First-principles data

r2SCAN molecular dynamics gives one impact of a neutral 8 eV He atom on clean (100)-oriented tungsten surface (incident along the normal, on a line that passes 1.86 Å from W at the top and 1.91 Å from W at the top, slab at 0 K) (remark: one trajectory, not a mean) a greatest depth of the He (below the host's highest atom, negative above it) of 0.70 Å, a closest approach of the projectile to any W atom of 1.47 Å and a greatest recoil energy of any of the slab's W atoms of 0.30 eV.
r2SCAN meta-GGA gives an O atom (bonded to 2 In and 1 Ga; 1.73 Å from the defect) at interstitial H (charge +1; as a hydroxyl; nearest metals Ga at 2.3 Å, Ga at 2.4 Å, Ga at 2.5 Å, In at 3.1 Å and In at 3.2 Å) in indium gallium oxide (amorphous, 1 In per 5 Ga) (remark: not checked against measurements; a learned potential made the glass; without the cell's charged background, about 0.2 eV higher per unit of positive charge; with the core hole its sign may differ) an initial-state O 1s binding-energy shift (relative to its element's mean in the defect-free film) of 0.27 eV and an initial-state O 1s binding-energy shift (relative to the same atom without the defect) of 0.44 eV.
rev-vdW-DF2 gives the Pt_Ti defect 2.2 Å below the Ti(0001) surface (remark: this method missed its lab check on pure metals; magnetic, but relaxed without spin) a substitution energy (Pt taken from solid Pt, Ti returned to solid Ti) of -1.56 eV and a segregation energy (from the like site 4.5 Å deep, negative if this site is favored) of 0.31 eV.
harmonic transition-state theory on r2SCAN+rVV10//rev-vdW-DF2 predicts that the reaction CHCHC* → CHCC* + H* on Sc/Si-terminated ScSi(010) (axes c < a < b) (remark: the same calculation in rev-vdW-DF2 missed its lab check on barriers; the program warned about an electronic state) has a log10 of the backward rate constant in s⁻¹ (300 °C, per site at unit coverages) of 1.4.
r2SCAN meta-GGA predicts that a free-standing [110] nanowire (d = 1.99 nm) of copper (Cu) [No. 225] (69 atoms per period) has a share of the bulk's bonds lost in the ideal cut (bonds of up to 3.03 Å) of 11 % and a share of undercoordinated atoms in the ideal cut of 38 %.
HSE06 (partly with r2SCAN force constants) + T-matrix and Boltzmann transport predicts that the Fe interstitial (Fe(i)) in c-boron nitride (+2 charge state, 1 × 10²⁰ defects per cm³, excluding phonon scattering by free carriers) (remark: the same calculation in r2SCAN missed its lab check on dopants that give free carriers; the defect's scattering is probably a little low; from a small supercell, whose images affect the defect strongly; rough, as a distortion around the defect is nearly unstable) has a reduction of the lattice thermal conductivity at 300 K of 77 % and an added thermal resistivity at 300 K of 3.8 m K/kW.
PBEsol + Landauer transport predicts that the Σ53 (720)[001] symmetric tilt grain boundary in fcc Ir (remark: the same calculation in r2SCAN missed its lab check) has a specific resistance of 0.801 fΩ m², a mean electron reflection probability of 62.2 % and a Landauer conductance per area of 0.7763 ×10¹⁵ S/m².
transition-state theory on r2SCAN+rVV10 predicts that dicarbonyl(methylcyclopentadienyl)(nitrosyl)molybdenum adsorbed on Co (0001), bare (10 Pa gas pressure, 0.84 nm² cell) has a log10 of the equilibrium fractional coverage by the intact molecule, ignoring reactions (250 °C) of 0.0.